Computed values

| Compound | Symmetry | System | Method | Remark | Result |
|---|---|---|---|---|---|
| polar orthorhombic (Pca21) Hf0.75Zr0.25O2 with Gd on 12.5% of the cation sites and compensating vacancies on 3.12% of the O sites | - | σ = 0, Hf21Zr7Gd4O62 SQS (one configuration), monodomain, direction 1 = longest axis, direction 3 = +P defined from the fluorite structure | r2SCAN+rVV10 | not checked against measurements | elastic constant C11 340 GPa; elastic constant C22 377 GPa; elastic constant C33 380 GPa; elastic constant C23 132 GPa; elastic constant C13 118 GPa; elastic constant C12 148 GPa |
| (-111)-oriented monoclinic HfO2 with a bare surface | - | band of the antisymmetric Hf-O stretch of O bonded to three Hf and Mo (mixed with the Hf-F stretch of F bonded to Hf and Mo; one mode per cell) at the reacting site after the step MoF6 → MoF5* + F*, slab model with a cell area of 1.3 nm² | rev-vdW-DF2 | such values missed their lab check in r2SCAN+rVV10; other bonds also changed, which the equation doesn't show; the product may have lower forms; less sure, as it couples to atoms that were held | harmonic wavenumber 543 cm-1 |
| amorphous indium gallium oxide with an atomic In:Ga ratio of 3:1 | - | Ga atom (with a share of the trapped electrons; neighbours O at 1.85, 1.88 and 1.95 Å; nearest metal In at 2.96 Å; 3.04 Å from the defect) at interstitial H (charge -1; as a hydroxyl; nearest metals Ga at 2.3 Å, In at 2.6 Å, In at 2.8 Å, Ga at 3.0 Å and In at 3.3 Å) | r²SCAN | a learned potential made the glass; the structure isn't a minimum in HSE06; it may ionize in a larger cell; metals trap two of the electrons, and in HSE06 such forms are almost never as stable as charge +1; includes a lasting rearrangement of the glass | gain of s electrons in the atom's sphere (relative to the same atom without the defect) 0.16 |
| low-density amorphous InGaZnO4 (5.24 g/cm³) | - | O atom (neighbours Ga at 1.85 Å (which has 5 O), Zn at 1.85 Å (4 O), In at 2.11 Å (5 O)), quenched, defect-free, sample ID 7, 1 eV broadening applied, energy calibrant: measured ZnO peak | r2SCAN with a full core hole | such values missed their lab check; a learned potential made the glass | onset of the O K-edge absorption (where the cross-section reaches 0.25 Mb) 532.52 eV; centroid of the O K-edge absorption (over 528 to 548 eV) 538.34 eV; peak energy of the O K-edge absorption (1st of 3 peaks) 535.9 eV; peak energy of the O K-edge absorption (2nd of 3 peaks) 544.7 eV; peak energy of the O K-edge absorption (3rd of 3 peaks) 547.0 eV |
| amorphous gallium zinc oxide with an atomic Ga:Zn ratio of 1:1 | - | O atom (bonded to 1 Ga and 2 Zn; 3.10 Å from the defect) at an O vacancy holding one H (charge -1; as H on metal; the missing O was bonded to 2 Ga and 1 Zn; nearest metals Ga at 1.7 Å, Ga at 2.0 Å, Zn at 2.2 Å, Ga at 3.6 Å and Ga at 3.6 Å) | LAK on r2SCAN geometries | such values missed their lab check; a learned potential made the glass; metals trap two of the electrons | quadrupole coupling C_Q of ¹⁷O 4.41 MHz |
| CuAu-type In0.5Ga0.5As | - | complex of zinc on the gallium site and a hydrogen interstitial defect (Zn_Ga–H_i), In and Ga in alternate (001) planes (the real alloy is mostly random), charge 0, atom: As with 1 Zn at 2.39 Å, 1 Ga at 2.45 Å and 2 In at 2.61 Å, 2.4 Å from the defect | r²SCAN | - | Bader charge of As (ground state) -0.71 e; change in the Bader charge of As (from the perfect crystal) -0.02 e |
| NbOI2-structured monolayer TiOF2 | - | structural relaxation initialized in a polar state | PBEsol | not checked against measurements; the polar form is unstable; another form is lower than the polar one | lattice constant along the metal-oxygen chain axis 3.744 Å; lattice constant along the halogen-bridged axis 6.084 Å; thickness between its outer atomic planes 2.48 Å; metal dimerization (long minus short metal-metal distance across the halogen bridges) 0.000 Å; in-plane 2D polarization 244 pC/m; effective charge of a metal atom over its polar displacement 9.3 e |
| C | Fd-3m | Pd on C's site, in its lowest form at each charge | HSE06 | the spin is unsure | transition level above valence band (0/-1) 3.48 eV; pressure coefficient of the transition level's height above the valence band (0/-1) 4 meV/GPa; pressure coefficient of the transition level's depth below the conduction band (0/-1) 1 meV/GPa |
| single Ir impurity atom in amorphous BN with sp² bonding | - | charge q = 0, average of all cells | r²SCAN | not checked against measurements; the glass is a bond-switching model; the guest binds to a flaw of the glass in some cells; the glass settles at the lowest site, which raises the barrier; a lower path may be missing | barrier to migrate 10 Å from its lowest site 2.95 eV |
| metal-insulator-metal stack of monoclinic (010) HfO2 with (001) TiN electrodes | - | N atom (bonded to 4 Ti at 1.97 to 2.23 Å and 1 La at 2.36 Å; bonded to the added La; in the electrode's outer plane) at La on Ti's site (1.0 Å outside the electrode's outer plane) in a stack | r2SCAN ΔSCF | atoms' shifts narrowly missed their lab check; one small model of the interface; the stack has a lower, rebuilt form; includes a wider rearrangement of the stack | core-level N 1s binding-energy shift (relative to the same atom without the defect) -0.42 eV |
| amorphous indium zinc oxide with an atomic In:Zn ratio of 5:1 | - | O atom (of those within 4 Å) whose 1s level changes most at interstitial H (charge -1) | HSE06 ΔSCF on r2SCAN geometries | not checked against measurements; a learned potential made the glass; without the cell's charged background, about 0.2 eV higher per unit of positive charge; some sites aren't minima in HSE06; some sites include a lasting rearrangement of the glass; most sites probably have a lower form | core-level O 1s binding-energy shift (relative to its element's mean in the defect-free film, mean over 30 sites) -0.30 eV; core-level O 1s binding-energy shift (relative to its element's mean in the defect-free film, lowest of 30 sites) -1.03 eV; core-level O 1s binding-energy shift (relative to its element's mean in the defect-free film, highest of 30 sites) 0.42 eV; core-level O 1s binding-energy shift (relative to its element's mean in the defect-free film, mean over the 11 sites where it's bonded to 3 In) -0.53 eV; core-level O 1s binding-energy shift (relative to its element's mean in the defect-free film, mean over the 9 sites where it's bonded to 3 In and 1 Zn) -0.13 eV; core-level O 1s binding-energy shift (relative to its element's mean in the defect-free film, mean over the 7 sites where it's bonded to 4 In) -0.13 eV |
| amorphous gallium zinc oxide with an atomic Ga:Zn ratio of 1:5 | - | O atom (bonded to 4 Zn; 3.74 Å from the defect) (the lower in shift of 2 such) at an O vacancy (charge 0; the missing O was bonded to 4 Zn; nearest metals Zn at 1.5 Å, Zn at 1.5 Å, Zn at 1.9 Å, Zn at 2.4 Å and Zn at 3.4 Å) | r²SCAN | not checked against measurements; a learned potential made the glass; with the core hole its sign may differ | initial-state O 1s binding-energy shift (relative to its element's mean in the defect-free film) -0.04 eV; initial-state O 1s binding-energy shift (relative to the same atom without the defect) -0.05 eV |
| Cl-terminated Si(100)-(2×1) (initially one Cl per dimer atom) with 0.8 Cl atoms per nm² replaced by F | - | recoil ejection of SiF from the surface, 8.288 eV of recoil energy imparted along the outward normal to the entire SiF moiety, attached via 3 Si–Si bonds with its Si lying 1.95 Å beneath the topmost atom, 1.18 nm² simulation cell, 0 K, single run | r2SCAN molecular dynamics | - | magnetic moment within the SiF's atomic spheres (at 9.09 fs) 0.00 μB; magnetic moment within the SiF's atomic spheres (at 19.07 fs) 0.00 μB; magnetic moment within the SiF's atomic spheres (at 31.17 fs) 0.16 μB; magnetic moment within the SiF's atomic spheres (at 46.39 fs) 0.09 μB; magnetic moment within the SiF's atomic spheres (at 64.98 fs) 0.08 μB; magnetic moment within the SiF's atomic spheres (at 82.83 fs) 0.15 μB |
| gas-phase ion-pair formation e⁻ + AsMe2(OtBu) → AsMe(OtBu)⁺ + CH3⁻ + e⁻ | - | - | CCSD(T)//ωB97X-D3(BJ) | not checked against measurements | thermochemical threshold energy at 0 K 9.64 eV |
| Ir(EtCp)(chd) adsorbed on Ir(111) precovered with 3.7 NH per nm² | - | 1.61 nm² cell, chd: 1,3-cyclohexadiene | r2SCAN+rVV10//rev-vdW-DF2 | the same calculation in rev-vdW-DF2 missed its lab check on clean surfaces; the layer has a lower arrangement that the search missed; the search may have missed a lower arrangement of the layer | adsorption energy (negative if bound) -1.16 eV |
| amorphous SiO2 with one OH group per six Si atoms (Si36O75H6 model) | - | reaction Si-OH + CH3OH → Si-OCH3 + H2O of one molecule with one Si-OH bond, single typical site, bond length 1.61 Å, target Si coordination: 4 O, leaving O coordination: 1 H and 1 Si, angle to the bond at O: 122° | rev-vdW-DF2 on r2SCAN+rVV10 geometries | not checked against measurements; the glass is a bond-switching model | energy of the molecule beside the bond before it reacts (relative to the free gas and the empty glass) 0.02 eV |
| copper | Fm-3m | Sb solute atom at the (111) surface, substitutional Sb on an edge Cu site of the {100}-microfaceted (A) step of unreconstructed (557), terrace width 12.4 Å, Sb spacing 7.6 Å along the step | PBEsol | - | height above the unrelaxed step edge 0.26 Å; offset from the unrelaxed step edge towards the lower terrace 0.08 Å; shortest Sb-Cu distance 2.60 Å |
| 4H-SiC | P63mc | Mg on Si's site next to Si on C's site, 4H polytype, charge -1, spin 1/2, on the quasi-cubic site of C and the quasi-cubic site of Si, about C3v symmetry | r2SCAN on HSE06 geometries | - | net spin on all the C atoms 0.34 electrons; net spin on all the Mg atoms 0.08 electrons; net spin on all the Si atoms 0.58 electrons |
| α-aluminium oxide | - | complex of silicon on the aluminum site and yttrium on the aluminum site (Si_Al–Y_Al), charge 0, spin 1/2, about C3 symmetry, nucleus: Al with 6 O at 1.77 to 2.11 Å, 2.91 Å from the atom with the most spin, mean of 3 alike | PBEsol on HSE06 geometries | this charge is never the stable one | quadrupole coupling eQVzz/h of ²⁷Al -7.86 MHz; net spin on the atom (in its Voronoi cell) 0.000 electrons |
| N on O's site in amorphous In-Ga-Zn oxide (In:Ga:Zn = 3:1:2) | - | at an O site originally bonded to Zn at 1.93 Å, In at 2.17 Å, Zn at 2.22 Å, In at 2.26 Å | DD-PBE0 | a learned potential made the glass; not checked against measurements, and a related check on crystals missed; a single hole may be bound too weakly; one site in one model; includes a lasting rearrangement of the glass | effective correlation energy U 0.07 eV |
| Si(OH)3-NHSiH3 + HF reaction in water (Si–N bond breaking, silicon nitride cluster model) | - | 1 M etchant, 4 more waters treated explicitly, associative channel | B3LYP-D4/C-PCM | this method missed its lab check; ωB97M-V's Si-N barriers are far below those from measured etch rates | Gibbs energy rise at 25 °C (between the two points that set ωB97M-V's barrier) 54.7 kJ/mol |
| c-BP | - | Er on B's site | r2SCAN with HSE06 band edges | not converged with the cell's size | zero phonon line (electron capture at charge +1) 1.55 eV; relaxation energy (electron capture at charge +1) 0.15 eV; mean phonon energy (electron capture at charge +1) 53 meV; lower bound on the Huang Rhys factor (electron capture at charge +1) 2.8; classical barrier to nonradiative capture (electron capture at charge +1) 3.24 eV; emission width at 300 K (electron capture at charge +1) 0.24 eV |
| zinc-blende aluminium phosphide | - | platinum interstitial defect (Pt_i) | HSE06 | a lower state may be missing; spin-orbit coupling matters here, and is left out; less sure for a partly filled d or f shell; a charge may not be stable; this method missed its lab check | transition level above valence band (+2/+1) 0.11 eV; transition level below conduction band (+2/+1) 2.18 eV |
| zinc-blende ZnS(110) with a monolayer of H2S (one per top-layer Zn) that is one-third dissociated to SH and H | - | O atom (in HO2; bonded to H and O; donating an H bond to S) of reacted O3 (split into HO2 (with H from the slab, on S) and HOS (with SH from the slab, on Zn)), at a coverage of 0.82/nm² | HSE06 ΔSCF on r2SCAN+rVV10 geometries | its lab check passed, but had no case like this; the surface is metastable, as it has a lower form; other products may be lower; less sure, as electrons probably drifted into a level that the hole pulls down | core-level O 1s binding energy (from the vacuum level of the adsorbate-free surface, calibrated to one measured line) 538.13 eV |